First-principles data

According to DFT-r2SCAN, Tl in dilute solid solution in tetragonal Sr$_{5}$Pb$_{3}$ [I4/mcm, no. 140] has a solution energy of Tl on the Pb site of 0.12 eV, a solution energy of Tl on the Pb site at saturation of 0.57 eV and a volume change per Tl atom substituting for Pb of -2.1 Å³.